Calculations on HBr/Al-terminated Al3Ti(110) with an Br precoverage of 8.6 nm⁻² (periodic surface cell of 1.4 square nanometres) with rev-vdW-DF2 (remark: the surface itself rearranges; the layer rearranges into a lower form than its reference; the layer has a lower arrangement that the search missed; may include a further rebuilding of the surface) yield an adsorbate Br–H bond length of 1.45 Å.